Calculated properties

According to HSE, Pd3Al (P63/mmc) has a theoretical band gap of 0.0 eV.
According to HSE, rhombohedral ScInS3 (R3c, No. 161) has a theoretical band gap of 2.7 eV.
According to HSE, trigonal Mg4HgZnO6 (P-3m1, No. 164) has a theoretical band gap of 2.6 eV.
According to HSE, ZnIn3PTe3Se (P1) has a theoretical band gap of 1.5 eV.
According to GGA-PBEsol, rhombohedral RbTlO (R3m, No. 160) has a theoretical band gap of 1.2 eV.
At the HSE level, CrIr2 (C2/m) shows a theoretical band gap of 0.0 eV.
At the LDA level, CaZn4 (I4/mmm) (on the lattice of CaAl4) shows a theoretical band gap of 0.0 eV.
According to HSEsol, trigonal NaLaHgBr6 (P312, No. 149) (at 1 GPa) has a theoretical band gap of 3.1 eV.